First-principles data

At the ωB97M(2)//PBE0-D3(BJ) level, the gas-phase reaction SbH2(NEtMe) → SbH3 + MeN=CHMe (remark: not checked against measurements) shows an activation enthalpy at 298 K (one step) of 266.2 kJ/mol.

At the rev-vdW-DF2 on r2SCAN+rVV10 geometries level, the reaction Si-CH3 + H2 → Si-H + CH4 of one molecule with one Si-CH3 bond in hydrogenated amorphous silicon carbon nitride (SiCN:H) with 39 at.% H (model composition Si₃₆N₂₂C₂₈H₅₄) (for one typical 1.87 Å bond joining the target Si (neighbors: 1 H, 3 C) to the leaving C (neighbors: 3 H, 1 Si, angles to this bond 105°, 113° and 114°)) (remark: not checked against measurements; the glass is a bond-switching model) shows an energy of the molecule beside the bond before it reacts (relative to the free gas and the empty glass) of -0.15 eV.

At the DFT-HSE06 level, a V(O)-Hᵢ pair in hafnium(IV) silicate (I4₁/amd) (lowest-energy configuration for each charge state) (remark: not checked against measurements) shows a lowest principal value of the elastic dipole (positive if it expands the crystal) (charge -3, Fermi level at the valence band top) of 2.8 eV, a middle principal value of the elastic dipole (positive if it expands the crystal) (charge -3, Fermi level at the valence band top) of 8.5 eV and a highest principal value of the elastic dipole (positive if it expands the crystal) (charge -3, Fermi level at the valence band top) of 14.9 eV.

According to ωB97X-D3(BJ), gaseous RhBr2 (name: rhodium dibromide) has a Rh-Br distance (center to ligand) of 2.340 Å and a Br-Rh-Br angle of 180 degrees.

At the rev-vdW-DF2 level, the reaction Ti(CH3CH(CH2)CH3)(N(CH3)2)2Cl* → Ti(CH3C(CH2)CH3)(N(CH3)2)2Cl* + H* on Al-terminated γ-TiAl(110) (remark: this method missed its lab check; further bonds break past the saddle) shows an activation barrier from the adsorbed reactant of 1.26 eV.

At the PBE0-D3(BJ)//ωB97X-D3(BJ) level, the reactant complex of the gas-phase abstraction WOCl4 + SiCl3 → WOCl3 + SiCl4 (doublet) (remark: not checked against measurements; strong spin-orbit coupling is left out) shows an enthalpy at 298 K relative to the separated reactants of -31.7 kJ/mol.

At the PBEsol with spin–orbit coupling + Landauer transport level, the bcc W(110) / MnP-type PtSi(010) junction (bottom-to-top order, 14:3 surface-cell match, maximum strain 1.8%, 6° twist between close-packed rows of successive crystals) (remark: the same calculation in r2SCAN missed its lab check on sharp joins of pure metals; an idealized interface; a lower structure may exist) shows a specific resistance of 3.23 fΩ m², a mean electron reflection probability (incident from the lower W) of 73.9 %, a mean electron reflection probability (incident from the upper PtSi) of 51.5 % and a Landauer conductance per area of 0.1940 ×10¹⁵ S/m².

At the B3LYP-D4/C-PCM level, the fourth transition state in the aqueous cleavage of the Si-O bond of Si(OSiH3)2(OCH3)-OSiH3 (a cluster model of SiO2) by water (3 further explicit waters, in pure water, associative path; at this point: Si-O breaks) shows a Si-O distance (bond to the leaving group) of 2.231 Å and a magnitude of the imaginary frequency of 99 cm-1.

According to transition-state theory on rev-vdW-DF2//r2SCAN+rVV10, the reaction [C5H7O2]* + Ru(EtCp)2 → EtCp* + [C5H7O2]Ru(EtCp)* (Ru(EtCp)2 = bis(ethylcyclopentadienyl)ruthenium) at a full inhibitor layer of acetylacetone (enol) (bound by Hacac → C5H7O2* + ½ H2; 3.3 per nm²), less one molecule per cell, on bare Mo(110) (1.54 nm² cell, gas at 10 Pa) (remark: not checked against measurements; from a constrained structure, not a true saddle; the reference layer relaxed to a lower form; with estimated vibrations) has a log10 of the rate constant of the reaction from the adsorbed state in s⁻¹ (250 °C) of -33.1.

According to r2SCAN ΔSCF, C on S's site in 2H-MoS2 (P63/mmc) (2H polytype, at the measured lattice, charge -2, atom: Mo with 1 C at 2.02 Å and 5 S at 2.42 Å, 2.0 Å from the defect) (remark: such values missed their lab check, which had only other elements) has a core-level Mo 3d binding-energy shift (relative to the perfect crystal) of -1.06 eV, an initial-state part of the Mo 3d shift (relative to the perfect crystal) of -1.10 eV and a final-state (screening) part of the Mo 3d shift (relative to the perfect crystal) of 0.04 eV.

At the DFT-r2SCAN level, a Cd(In) center in InAl₇N₈ (Cm) (alloy with ordered site occupancies) shows a distance from the Cd atom to its nearest neighbour, N (charge 0) of 2.12 Å, a displacement of the Cd atom from the lattice site (charge 0) of 0.04 Å, a distance from the Cd atom to its nearest neighbour, N (charge -1) of 2.16 Å and a displacement of the Cd atom from the lattice site (charge -1) of 0.03 Å.

At the ωB97X-D3(BJ) level, gaseous Rh(CO)(N2)⁻ (singlet, anion of: carbonyl(dinitrogen)rhodium) shows a Hirshfeld charge on the Rh atom of -0.32 e, a Hirshfeld charge on the carbonyl ligand of -0.42 e and a Hirshfeld charge on the dinitrogen ligand of -0.26 e.